First-principles data

Ag2 S3 Se1 Sn1 Sr1 (space group P1, triclinic), neutral silver-site vacancy (site 2 of 2), supercell size: 32 atoms, reference: pure elements
functional: HSE
remark: doubtful: it includes the strain energy of another functional's geometry
formation energy: 0.70 eV

HgZn2SSe2 (space group I-4m2), neutral Se-on-S antisite, 30-atom cell, from the pure elements
functional: GGA-PBEsol
formation energy: 0.23 eV

Ca1 Ni2 O8 P2 (space group R-3, rhombohedral), neutral oxygen-site vacancy (3-fold site), supercell size: 52 atoms, reference: pure elements
functional: HSE
remark: doubtful: it includes the strain energy of another functional's geometry
formation energy: 4.35 eV

B2 S5 Sr2 (space group P1, triclinic), neutral strontium-site vacancy (10-fold site), supercell size: 36 atoms, reference: pure elements
functional: MACE-MPA-0 (machine-learned potential)
formation energy: 5.15 eV

Se1 Sn1 Te1 Zn1, neutral tin on the zinc site in a sheet, supercell size: 36 atoms, reference: pure elements
functional: PET-OMAD-S (machine-learned potential)
formation energy: 0.84 eV

Cu1 P1 Si1 Zr1 (space group P4/nmm, tetragonal), neutral phosphorus on the silicon site, supercell size: 32 atoms, reference: pure elements
functional: DFT-LDA
remark: doubtful: it includes the strain energy of another functional's geometry
formation energy: -0.35 eV

Cu1 Rh1 Zn6 (space group Pmm2, orthorhombic), neutral rhodium-site vacancy, supercell size: 32 atoms, reference: pure elements
functional: DFT-LDA
remark: doubtful: it includes the strain energy of another functional's geometry
formation energy: 2.34 eV

C1 Nb1 Sn1 Ti1 (space group P-3m1, trigonal), neutral niobium-site vacancy, supercell size: 32 atoms, reference: pure elements
functional: SevenNet-0 (machine-learned potential)
formation energy: 2.68 eV